At the r2SCAN level, Sn_C in ZrC (space group Fm3̄m) shows a Sn Bader charge of -0.81 e, a local magnetic moment on Sn of 0 Bohr magnetons, a V_rel of 20.1 Å3, a nearest Sn–Zr separation of 2.61 Å and a nearest Sn–C separation of 3.36 Å.
At the harmonic transition-state theory on optB88-vdW//rev-vdW-DF2 level, the elementary step WOF₄* → WF₄* + O* on the Si termination of tetragonal WSi₂(112) at 6.4 nm⁻² Cl precoverage (surface cell area 1.24 nm²) (remark: the same calculation in rev-vdW-DF2 missed its lab check on clean surfaces' barriers; the surface itself rearranges; the layer has a lower arrangement that the search missed; the saddle has no imaginary mode on a rigid slab; may include a further rebuilding of the surface; may be too fast, as any rise to the separated fragments isn't counted) shows a log10 k_fwd (s⁻¹) at 200 °C of -7.3, a log10 k_fwd (s⁻¹) at 300 °C of -4.1 and a log10 k_fwd (s⁻¹) at 400 °C of -1.8.
According to r2SCAN, Hf (space group P6₃/mmc) (shear plane (0001), shear direction [11̄00], remaining stresses zero) has a true shear stress at a shear strain of 15.4% of 6.56 GPa, a true shear stress at a shear strain of 17.5% of 6.33 GPa and a true shear stress at a shear strain of 21% of -0.72 GPa.
According to HSE06, Ta_Hf in HfO₂ (space group Pca2₁) (charge -2, spin 1/2, about C1 symmetry, nucleus: O with 4 Hf at 2.13 to 2.25 Å, 3.67 Å from the atom with the most spin) (remark: this charge is never the stable one; the electron may be partly the host's own) has a ¹⁷O principal hyperfine coupling constant (smallest in magnitude) of -3.71 MHz, a ¹⁷O principal hyperfine coupling constant (middle by magnitude) of -3.81 MHz, a ¹⁷O HFC principal value Aii (greatest in magnitude) of -7.90 MHz and a core spin-polarisation contribution to A_iso(¹⁷O) of 0.76 MHz.
According to r2SCAN, Cd on In's site next to N on P's site in zinc-blende InP (space group F-43m) (charge -1, atom: In with 1 N at 2.21 Å and 3 P at 2.59 to 2.60 Å, 2.2 Å from the defect) has a QTAIM atomic charge of In in the ground state of 0.97 e and a defect-induced change in the Bader charge on indium of 0.15 e.
At the r²SCAN on HSE06 geometries level, Ag_Zr in baddeleyite (ZrO₂) (charge +2, spin 1/2, about C1 symmetry, nucleus: Zr with 7 O at 2.03 to 2.28 Å, 2.17 Å from the atom with the most spin) (remark: a lower, rearranged state exists) shows a ⁹¹Zr quadrupole coupling constant CQ of -22.2 MHz and a Voronoi spin population of the atom of -0.013 electrons.
According to rev-vdW-DF2, the reaction Ir(cod)(Cp)* → Ir(Cp)* + cod* on Ir(211) precovered with 7.7 CO per nm² (1.82 nm² cell, cod: 1,5-cyclooctadiene) (remark: this method missed its lab check on clean surfaces' barriers; the barrier may be too high, as the path starts above the reactants' lowest state; no saddle was found on the path) has a barrier along the proposed path, relative to the adsorbed reactant of 5.90 eV and an E_max(proposed path) − E(gas-phase reactant) of 4.23 eV.
At the HSE06 level, Y/H co-substituted tetragonal HfO₂ of space group P42/nmc, with Y on 3.12% of cation sites and H on 1.56% of anion sites (no applied stress, one SQS realization with cell contents Hf₃₁YO₆₃H) (remark: the same calculation in r2SCAN+rVV10 missed its lab check; the tetragonal cell is distorted, and is tetragonal only on average; functionals disagree widely) shows an orientationally averaged static dielectric constant, clamped cell of 35.4, a minimum principal static dielectric constant (clamped, constant strain) of 18.0, a middle principal static relative permittivity at fixed strain of 35.1 and a largest principal static dielectric constant at fixed strain of 53.2.